Calculated properties

HSE06 run on ZnMnO3 (Pnma, no. 62) finished: computed band-gap energy = 2.99 eV
r2SCAN run on KCuZrS3 (Cmcm, no. 63) finished: occupied S 3p band centre relative to the VBM = -3.30 eV